We ran PBE+D3(BJ) on Be2Br3Cl in Cm and found that its mean distance from Cl to its 2 nearest neighbours is 2.025 Å and its mean distance from Br to its 2 nearest neighbours is 2.189 Å.